Simulation summary

Compound; Symmetry; Theory; Remark; ZnV2O6–ZnTa2O6 mixing energy (C2 endmembers as reference) [meV per atom]
VTaZnO6; P1, No. 1; MACE-MPA-0 (machine-learned potential); doubtful: the cell and its end members may not have kept one structure; 36.67